Calculated properties

| compound | symmetry | case | theory | remark | ΔE vs. C2/m order [meV/atom] |
|---|---|---|---|---|---|
| gallium orthoniobate | P1 | P1 order with 65% unlike pairs | revTPSS | doubtful: it includes the strain energy of another functional's geometry | 70.55 |
| Hf₄CN₂ | P1 | - | MACE-MPA-0 (machine-learned potential) | - | -21.80 |
| lithium tin iodide Li₂SnI₄ | P1 | P1 order with 38% unlike pairs | DFT-PBEsol | - | 2.172 |
| magnesium zinc cadmium oxide Mg₂ZnCdO₄ | P1 | Cm order | RPA@r²SCAN | - | 3.311 |
| PbSnTe2 | P2/m | - | WC | doubtful: it includes the strain energy of another functional's geometry | 3.073 |
| Sn₂WS₄Se₂ | P1 | Cm order | DFT (LDA) | doubtful: it includes the strain energy of another functional's geometry | -20.09 |
| intermetallic Y₂Ag₂MgGa₂ | P1 | P1 order | HSE03+SOC | doubtful: it includes the strain energy of another functional's geometry | 38.38 |
| strontium calcium indium arsenide SrCa₂In₂As₄ | P1 | P1 order | DFT (r2SCAN) | doubtful: it includes the strain energy of another functional's geometry | -1.078 |
| yttrium tin telluride Y₂SnTe₄ | P1 | P1 order | DFT-PBEsol | - | -1.477 |
| intermetallic FePt₃Ni₂ | P1 | P1 order | r²SCAN-L | doubtful: it includes the strain energy of another functional's geometry | -12.40 |
| RuTeCl | P-1 | P-1 order with 54% unlike pairs | N12 | doubtful: it includes the strain energy of another functional's geometry | -46.40 |
| WSeTe | P1 | - | MACE-MPA-0 (machine-learned potential) | doubtful: it includes the strain energy of another functional's geometry | 27.01 |
| intermetallic Ir₄CuAuZn₆ | P2/m | - | vdW-DF2 | doubtful: it includes the strain energy of another functional's geometry | -5.089 |
| Sc₂GeSe₄ | P-1 | - | hybrid DFT (HSE06) | - | 14.68 |
| barium yttrium selenide BaY₂Se₃ | P-3m1 | P3m1 order with 33% unlike pairs | TM | doubtful: it includes the strain energy of another functional's geometry | 0.016 |